Simulation summary

Crystal, Symmetry, Case, Functional, Remark, Result
monoclinic ZrO₂, "P2₁/c, #14", "H–O defect pair (Hᵢ–Oᵢ), charge +1, on the O site with 3 Zr at 2.05 to 2.16 Å, atom: Zr with 8 O at 2.08 to 2.29 Å, 2.2 Å from the defect", PBEsol ΔSCF on r2SCAN geometries, "such values missed their lab check, which had only other elements", core-level Zr 3d binding-energy shift (relative to the perfect crystal) 0.36 eV
gaseous RuMe(CO)2, -, name: dicarbonyl(methyl)ruthenium, ωB97X-D3(BJ), -, Hirshfeld charge on the Ru atom 0.41 e; Hirshfeld charge on the methyl ligand -0.24 e; least positive Hirshfeld charge on one carbonyl ligand -0.10 e; most positive Hirshfeld charge on one carbonyl ligand -0.07 e; Hirshfeld spin population on the Ru atom 0.98; Hirshfeld spin population on the methyl ligand 0.01
gas-phase dissociative ionization e⁻ + BCpCl2 → BCl2 + Cp⁺ + 2 e⁻, -, -, r2SCAN-D4//ωB97X-D3(BJ), not checked against measurements, thermochemical threshold energy at 0 K 11.51 eV
unsupported (111) thin film of fluorite-structured CeO₂ (Fm-3m) with 5 cation layers, -, "1 NH₃(ads) per side per cell, cell area 51 Å²", r2SCAN+rVV10, not checked against measurements; sensitive to the arrangement of H; the k-mesh can miss a band edge, "electron affinity (from the bulk band edge, mean of both faces) 3.27 eV"
an isolated pair of neutral C and Cl atoms, -, "lowest electronic state found, positive if the Cl end is positive", scalar-relativistic r2SCAN, -, dipole moment (0.8 Å apart) 2.56 D; dipole moment (0.9 Å apart) 2.72 D; dipole moment (1 Å apart) 2.90 D; dipole moment (1.1 Å apart) 3.02 D; dipole moment (1.2 Å apart) 3.02 D; dipole moment (1.3 Å apart) 2.88 D
Si–Si oxidation reaction between the HO₂⁻ anion and the SiF₃–SiH₃ molecular cluster model of silicon in water, -, "stepwise oxidation mechanism, 3 additional explicit waters, etchant concentration 1 mol/L", ωB97M-V/SMD//B3LYP-D4, this method missed its lab check, gas-phase electronic part of the Gibbs energy barrier at 25 °C 147.4 kJ/mol; continuum solvation part of the Gibbs energy barrier at 25 °C -73.8 kJ/mol; zero-point part of the Gibbs energy barrier at 25 °C -14.9 kJ/mol; thermal enthalpy part of the Gibbs energy barrier at 25 °C -5.2 kJ/mol; entropic (-TΔS) part of the Gibbs energy barrier at 25 °C 12.6 kJ/mol
"Sr:ZrO₂ in the antipolar Pbca phase, 3.12 cation% Sr, with compensating V_O on 1.56% of O sites", -, "Zr₃₁SrO₆₃ SQS supercell, one configuration, matched to the polar phase's (001) plane at 0% biaxial strain, own lowest-energy orientation", r2SCAN+rVV10, -, volume per cation site 34.10 Å³; mean in-plane stress (positive if tensile) 1.5 GPa
O interstitial in amorphous In-Ga-O (In:Ga = 1:2), -, "at a site where it rests at charge 0 as a peroxide ion, with O bonded to Ga at 1.90 Å, Ga at 1.97 Å, and O bonded to In at 2.15 Å, In at 2.26 Å", DD-PBE0, "a learned potential made the glass; not checked against measurements, and a related check on crystals missed; a single hole may be bound too weakly; one site in one model", effective correlation energy U -0.78 eV
Cu3Sn, P63/mmc, "(10-11) top surface, current in that plane and perpendicular to [-12-10], single crystal with fully diffuse surfaces", r2SCAN + a Boltzmann size-effect model, not checked against measurements; its bulk resistivity comes from a calculation that missed its lab check, square-wire resistivity at 295 K (5 nm wide) 28.1 μΩ cm; square-wire resistivity at 295 K (10 nm wide) 17.4 μΩ cm; square-wire resistivity at 295 K (20 nm wide) 12.0 μΩ cm
tetragonal (P42/nmc) ZrO2 with Nb on 12.5% of the cation sites and N on 6.25% of the anion sites, -, "stress-free, one quasi-random Zr28Nb4O60N4 cell", DFT-LDA, not checked against measurements, shortest edge of the pseudocubic cell 5.024 Å; middle edge of the pseudocubic cell 5.029 Å; longest edge of the pseudocubic cell 5.126 Å
a single Co adatom on Ni(111), -, -, RPBE, -, distance to the nearest Ni atom (at the easiest hop's saddle) 2.23 Å; height above the clean surface's outermost atom (at the easiest hop's saddle) 1.74 Å; Bader charge (at the easiest hop's saddle) 0.19 e; magnitude of its Hirshfeld spin moment (at the easiest hop's saddle) 2.24 μB
Ta₂Be intermetallic, "I4/mcm, #140", -, DFT (r2SCAN), not checked against measurements, electron-phonon coupling constant λ 0.493; transport electron-phonon coupling constant λ_tr (along a) 0.524; transport electron-phonon coupling constant λ_tr (along c) 0.490; logarithmic average phonon energy ω_log 15.8 meV
zinc indium gallium oxide (ZnInGaO₄), "R3m, #160", "As substituting for Ga (As_Ga), ordered host, 1×10²⁰ defects per cm³ in charge state +2, excluding free-carrier scattering", HSE06 (partly with r2SCAN force constants) + T-matrix and Boltzmann transport, "the same calculation in r2SCAN missed its lab check on dopants that give free carriers; the defect's scattering is probably a little low; the real, disordered material conducts heat much less well", mean phonon-defect scattering rate from the force-constant change alone (0.5 THz) 0.010 ns⁻¹; mean phonon-defect scattering rate from the force-constant change alone (1 THz) 0.14 ns⁻¹; mean phonon-defect scattering rate from the force-constant change alone (1.5 THz) 0.60 ns⁻¹; mean phonon-defect scattering rate from the force-constant change alone (2 THz) 1.9 ns⁻¹; mean phonon-defect scattering rate from the force-constant change alone (3 THz) 28 ns⁻¹; mean phonon-defect scattering rate from the force-constant change alone (4 THz) 35 ns⁻¹
Cl–Ge(100)(2×1) with one Ge–Cl bond per dimer atom, -, "band of the Ge-Cl stretch of Cl bonded to Ge (mixed with the motion of the slab's own bonds; 8 modes per cell), computational cell 1.3 nm² in area", r2SCAN+rVV10, -, harmonic wavenumber of the band's lowest mode 399 cm-1; harmonic wavenumber of the band's highest mode 437 cm-1; harmonic wavenumber (as seen by a field normal to the surface) 437 cm-1; harmonic wavenumber (as seen by a field parallel to the surface) 408 cm-1
amorphous Ga₂O₃ (a-Ga₂O₃), -, "O atom (bonded to 2 Ga; 3.15 Å from the defect) at an O vacancy (charge 0; the missing O was bonded to 4 Ga; nearest metals Ga at 1.5 Å, Ga at 1.8 Å, Ga at 2.3 Å, Ga at 2.3 Å and Ga at 3.4 Å)", LAK on r2SCAN geometries, such values missed their lab check; a learned potential made the glass, quadrupole coupling C_Q of ¹⁷O -5.73 MHz
a free-standing (001) film of 6 cation layers cut from polar orthorhombic (Pca21) HfO2, -, "polar axis c, with 1 H2O taken up on each face per 26 Å² cell, faces named by its polarization as cut", LDA on r2SCAN+rVV10 geometries, "the same calculation in r2SCAN+rVV10 missed its lab check; the film left that phase as it relaxed, and what it became depends on the search; rough, as the bare film leaves this phase", "energy change from the bare film (per H2O taken up, negative if favorable) -2.012 eV"